With RPBE on rescaled r2SCAN geometries, we obtain for a suspended (111)-oriented film, 1.69 nm in thickness, of cubic HfN (Fm3̄m) (13 atomic layers, both faces Hf-terminated, in a competing nonmagnetic state) (remark: functionals differ widely on its moments) a relative energy per cell of 13 atoms (reference spin state: largest moment 0.3 μB, sum of moments 0.58 μB) of 0.013 eV.